When a surface Ru atom (bonded to H, 6 Al and 4 Ru, and to S of the adsorbate; 0.2 Å above the adsorbate-free surface's top heavy atom) beside reacted EtSH (split into C2H5S (on Ru) and H (on Ru)) on clean RuAl(110) (surface coverage 1.00 nm⁻²) is calculated with RPBE ΔSCF on r2SCAN+rVV10 geometries (remark: its lab check passed, but had no case like this; its calibration, in a metal, may not carry over; other products may be lower), the core-level Ru 3d5/2 binding energy (from the Fermi level, calibrated to one measured line) is 279.13 eV.
When a surface Ru atom (bonded to 2 H and 9 Ru, and to C of the adsorbate; 0.2 Å above the adsorbate-free surface's top heavy atom) beside reacted CF2 (turned into CHF2 (with H from the slab, on Ru)) on H_fcc/Ru(0001) at θ_H = 1 (surface coverage 0.99 nm⁻²) is calculated with r2SCAN ΔSCF on r2SCAN+rVV10 geometries (remark: its lab check passed, but had no case like this; other products may be lower), the core-level Ru 3d5/2 binding energy (from the Fermi level, calibrated to one measured line) is 279.88 eV, the core-level Ru 3d5/2 binding-energy shift (relative to the substrate's own line) is -0.11 eV, the initial-state part of the Ru 3d5/2 shift (relative to the substrate's own line) is -0.18 eV and the final-state (screening) part of the Ru 3d5/2 shift (relative to the substrate's own line) is 0.07 eV.